Computed values

orthorhombic GaIn5As3Sb3 [Pmm2], Si atom occupying an In lattice site (Si_{In}) (site 5 of 5), 1 in 10 by r2SCAN => length of lattice vector a 4.428 Å, cell parameter along the b axis 4.416 Å, lattice constant c 18.60 Å, ⟨dNN⟩ (dopant site, 4-fold coordination) 2.523 Å, ΔV_atom/V_atom -1.461 %
orthorhombic Al8PAs6Sb [Pmm2], Sn atom occupying a P lattice site (Sn_{P}), 1 in 4 by r2SCAN => length of lattice vector a 8.131 Å, cell parameter along the b axis 8.055 Å, lattice constant c 5.764 Å, ⟨dNN⟩ (dopant site, 4-fold coordination) 2.626 Å, ΔV_atom/V_atom 1.181 %